First-principles data

a-InGaZnO (In:Ga:Zn = 3:1:1), Zn atom (bonded to 4 O; 3.29 Å from the defect) at an O vacancy (charge 0; the missing O was bonded to 1 In and 3 Zn; nearest metals In at 1.2 Å, Zn at 2.0 Å, Zn at 2.4 Å, Zn at 2.8 Å and Zn at 3.3 Å) | HSE06 on r²SCAN geometries (remark: such values missed their lab check; a learned potential made the glass) | ⁶⁷Zn NMR quadrupolar coupling parameter C_Q -18.5 MHz
a-InGaZnO (In:Ga:Zn = 2:2:1), Zn atom (bonded to 4 O at 1.90 to 2.05 Å), defect-free, quenched sample 8 | r²SCAN (remark: such values missed their lab check; a learned potential made the glass) | ⁶⁷Zn NMR quadrupolar coupling parameter C_Q 24.7 MHz | EFG asymmetry parameter η 0.06
a-InGaZnO (In:Ga:Zn = 5:1:6), Zn atom (bonded to 4 O; 3.75 Å from the defect) at an O vacancy holding one H (charge -1; as H on metal; the missing O was bonded to 1 In, 1 Ga and 1 Zn; nearest metals In at 1.7 Å, In at 2.0 Å, In at 2.3 Å, Zn at 2.3 Å and Zn at 3.7 Å) | HSE06 on r²SCAN geometries (remark: such values missed their lab check; a learned potential made the glass; the structure isn't a minimum in HSE06; metals trap two of the electrons, and in HSE06 such forms are almost never as stable as charge +1) | ⁶⁷Zn NMR quadrupolar coupling parameter C_Q -15.5 MHz
a-InGaZnO (In:Ga:Zn = 4:2:3), Zn atom (bonded to 4 O; 3.23 Å from the defect) at an O vacancy holding one H (charge +1; as H on metal; the missing O was bonded to 2 In and 2 Ga; nearest metals Ga at 1.8 Å, Ga at 2.1 Å, In at 2.5 Å, In at 2.5 Å and Zn at 3.2 Å) | r²SCAN (remark: such values missed their lab check; a learned potential made the glass; the sign means little, as η is near 1) | ⁶⁷Zn NMR quadrupolar coupling parameter C_Q -31.9 MHz | EFG asymmetry parameter η 0.94
a-InGaZnO (In:Ga:Zn = 3:1:2), Zn atom (bonded to 4 O; 3.76 Å from the defect) at an O vacancy holding one H (charge +1; as H on metal; the missing O was bonded to 3 In; nearest metals In at 2.0 Å, In at 2.3 Å, In at 2.5 Å, Zn at 3.6 Å and In at 3.7 Å) | LAK on r²SCAN geometries (remark: such values missed their lab check; a learned potential made the glass) | ⁶⁷Zn NMR quadrupolar coupling parameter C_Q 26.5 MHz
a-InGaZnO (In:Ga:Zn = 1:1:4), Zn atom (neighbours O at 1.92, 1.96 and 1.98 Å; H at 1.68 Å; nearest metal Zn at 2.89 Å; 1.68 Å from the defect) at an O vacancy holding one H (charge -1; as H on metal; the missing O was bonded to 1 In and 2 Zn; nearest metals Zn at 1.9 Å, Zn at 1.9 Å, In at 2.5 Å, Zn at 3.0 Å and Ga at 3.1 Å) | r²SCAN (remark: such values missed their lab check; a learned potential made the glass; metals trap two of the electrons, and in HSE06 such forms are almost never as stable as charge +1; includes a lasting rearrangement of the glass) | ⁶⁷Zn NMR quadrupolar coupling parameter C_Q 6.7 MHz | EFG asymmetry parameter η 0.12
a-InGaZnO (In:Ga:Zn = 1:3:2), Zn atom (bonded to 4 O at 1.91 to 2.06 Å), defect-free, quenched sample 5 | r²SCAN (remark: such values missed their lab check; a learned potential made the glass; the sign means little, as η is near 1) | ⁶⁷Zn NMR quadrupolar coupling parameter C_Q -12.8 MHz | EFG asymmetry parameter η 0.92
a-InGaZnO (In:Ga:Zn = 1:3:6), Zn atom (bonded to 4 O; 3.19 Å from the defect) at interstitial H (charge +1; as a hydroxyl; nearest metals Zn at 2.5 Å, In at 2.5 Å, Zn at 2.8 Å, In at 2.8 Å and Zn at 2.8 Å) | HSE06 on r²SCAN geometries (remark: such values missed their lab check; a learned potential made the glass) | ⁶⁷Zn NMR quadrupolar coupling parameter C_Q -15.5 MHz